Computed values

- Ta$_{5}$TiC$_{3}$Si$_{3}$ (Cm, no. 8), biaxially strained by -2.25% in the (001) plane: DFT (PBEsol) density of states within about 0.4 eV of the Fermi level 0.406 states/eV per atom, energy relative to the unstrained cell 13.60 meV/atom, mean in-plane stress, positive in tension -7.340 GPa
- NdAuAl (P6$_{3}$/mmc, no. 194): MACE-MPA-0 (machine-learned potential) formation energy -0.7 eV per atom
- In$_{2}$Ga$_{2}$Al$_{3}$P$_{7}$ (I$\bar{4}$m2, no. 119), uniaxially strained by -3% along [001], zero transverse strain: DFT-LDA electron effective mass 0.33 electron masses
- PbCuOF (P4/nmm): DFT (PBE) hole mass (harmonic mean over directions) 2.869 m_e
- Zr2MnB10 (Pbam): DFT (PBE) largest spin moment on one atom 0.000 μB
- TaNbMo$_{2}$C$_{2}$ (P3m1, no. 156), P3m1 atomic arrangement with 40% mixed pairs: PET-OMat-S (machine-learned potential) volume 13 Å³ per atom
- TiCu$_{3}$O$_{4}$ (P2/m, no. 10), P = 3 GPa: DFT (r2SCAN) largest spin moment on one atom 0.618 μB
- Hg$_{2}$Ge$_{2}$N$_{3}$Cl$_{3}$ (R3, no. 146): DFT (r2SCAN) volume 17 Å³ per atom
- HfTi$_{2}$Nb$_{3}$N$_{6}$ (C2/m, no. 12): SevenNet-0 (machine-learned potential) formation energy -1.4 eV per atom
- Al$_{2}$Ga$_{4}$P$_{3}$As$_{3}$ (P1, no. 1): PBEsol+D3(BJ) computed band gap 1.3 eV
- RuCo$_{2}$Cu (Cm, no. 8), biaxially strained by +1.5% in the (100) plane: SevenNet-0 (machine-learned potential) energy relative to the unstrained cell 4.601 meV/atom, mean in-plane stress, positive in tension 4.004 GPa
- PTaC$_{2}$ (P3m1, no. 156): DFT-LDA density of states within about 0.4 eV of the Fermi level 0.208 states/eV per atom